Simulation summary

Formula & Symmetry & Case & Method & Remark & Result \\
\hline
A15 niobium-germanium & - & Ni-for-Ge substitution (Ni_Ge), 1/8 substitution & HISS & - & density of states within about 0.4 eV of the Fermi energy 0.774 states/eV per atom \\
Mg4Bi2N & I4/mmm & (100) surface, 8.7 Å film & PET-OMat-S (machine-learned potential) & - & surface energy σ 0.5 J m-2 \\
MgScNi & P4/mmm & neutral Sc vacancy, 24-atom cell, from the pure elements & DFT-LDA & doubtful: it includes the strain energy of another functional's geometry & ΔE_f 2.7 eV \\
CsNa₂SbSe₄ & I-42m & - & AM05 & - & calculated width of the largest electronic gap close to E_F 1.754 eV; calculated E_gap (HOMO-LUMO) 1.754 eV \\
PtNiGe & P4/nmm & neutral Ni vacancy, 24-atom cell & HSE & - & density of states within about 0.4 eV of the Fermi energy 0.134 states/eV per atom \\
NaCuHf₂Se₅ & P2₁/m & Zn-for-Cu substitution (Zn_Cu), 1/4 substitution & GGA-PBEsol & - & substitution energy E_sub 0.1 eV \\
Fe₂CoPt₅Ni₂ & P2/m & neutral Pt vacancy (V_Pt) (next to 6 Fe, 2 Ni and 4 Pt), cell size N_atoms = 40 & r²SCAN & - & density of states within about 0.4 eV of the Fermi energy 0.707 states/eV per atom; spin polarization P close to the Fermi level -56.17 %; net spin magnetic moment per cell 49.54 μ_B; max. atomic spin moment m_s 3.422 μ_B \\
Mg₃Au₂Zn₄ & C2/m & Hg-for-Zn substitution (Hg_Zn) (next to 2 Au, 6 Mg and 2 Zn), 1/16 substitution & GGA-PBEsol & - & substitution energy E_sub -0.1 eV \\
Y4RhNi & C2/c & (001) surface, 7.6 Å film & r2SCAN+rVV10 & - & surface energy σ 1.3 J m-2 \\
La₂Pt₂SbP & P3m1 & neutral Sb vacancy (V_Sb), 24-atom simulation cell, with respect to the elemental phases & PET-OMAD-S (machine-learned potential) & - & ΔE_f 1.4 eV \\
BaIr2B2 & I4/mmm & neutral B vacancy, 25-atom cell, from the pure elements & PET-OMAD-S (machine-learned potential) & - & ΔE_f 1.6 eV \\
MgHfZn(100) & P4/nmm & 6.4 Å thick & HSE & - & E_vac − E_F 3.4 eV \\